{"formula": "OH-terminated amorphous SiO₂ (4.1 OH nm⁻²)", "case": "reaction CoCp(CO)2 → Co(C5H5)(CO)* + CO (CoCp(CO)2 = dicarbonyl(cyclopentadienyl)cobalt), 1.45 nm² surface unit cell, gas-phase pressure of 10 Pa", "xc": "transition-state theory on rev-vdW-DF2//r2SCAN+rVV10", "remark": "this method missed its lab check on sticking probabilities; one patch of a glass that a learned potential made; the slab has a lower form; with estimated vibrations", "log10 of the rate constant of the reaction from the adsorbed state in s⁻¹ (250 °C)": -7.6}